Computed values

DD-RSH-CAM predicts that Li4KCsSe2S in P4/nmm has a bandgap calculated with the DD-RSH-CAM functional of 3.73 eV.

DD-RSH-CAM predicts that Al2S3 in R-3c has a bandgap calculated with the DD-RSH-CAM functional of 3.69 eV. Measurements on Al2S3 (wurtzite) find a band gap of 4.1 eV (298 K).

DD-RSH-CAM predicts that Ba2OTe in P4/nmm has a bandgap calculated with the DD-RSH-CAM functional of 3.24 eV. In experiments on Ba2OTe (P4/nmm), the optical gap is 3.0 eV (approximate value).

DD-RSH-CAM gives NaNbF6 in R-3 a bandgap calculated with the DD-RSH-CAM functional of 12.01 eV.

DD-RSH-CAM predicts that yttrium oxycarbonate in C2/c has a bandgap calculated with the DD-RSH-CAM functional of 7.89 eV.

DD-RSH-CAM gives BaZnO2 in P3121 a bandgap calculated with the DD-RSH-CAM functional of 5.44 eV.

DD-RSH-CAM gives CaLi2S2 in P-3m1 a bandgap calculated with the DD-RSH-CAM functional of 5.38 eV.

DD-RSH-CAM predicts that Cs2Li4Se2S in I4/mmm has a bandgap calculated with the DD-RSH-CAM functional of 4.38 eV.

DD-RSH-CAM predicts that GeSi19C20 in Pm has a bandgap calculated with the DD-RSH-CAM functional of 3.28 eV.

DD-RSH-CAM gives Mg25Cs2H52 in C2/m a bandgap calculated with the DD-RSH-CAM functional of 5.09 eV.

DD-RSH-CAM predicts that W2RbO4F5 in P2/c has a bandgap calculated with the DD-RSH-CAM functional of 6.75 eV.